Formula	Space group	System	Method	Average volume per atom [Å³/atom]
hexagonal BrN₂ScV₂	P-6m2	uniaxially strained by +4.5% along [1-100]	optB88-vdW	13.6